First-principles data

## clean m-HfO₂(001), etch step *HfBr2 + HBr(g) → *HfBr2-Br + H (on 1 O), where Br is shared with Hf (HBr splitting its H-Br bond; once the site has reacted with 2 HBr), 1.06 nm² slab cell
r2SCAN+rVV10 results
remark: the surface is metastable, as it has a lower form
atomic charge of the reacting Hf atom at the transition state from Bader analysis: 2.61 e
atomic charge of the reacting O atom at the transition state from Bader analysis: -1.28 e
atomic charge of the reacting Br atom at the transition state from Bader analysis: -0.40 e
atomic charge of the reacting H atom at the transition state from Bader analysis: 0.35 e